DFT results

Formula; Space group; Case; Functional; Calculated band-gap energy [eV]
tetragonal Sr2Ca2SbBiO; I4mm, #107; -; HISS+SOC; 1.16
Sc3S2; R-3m; (11-20) surface, 3.6 Å film; HSE06; 0.00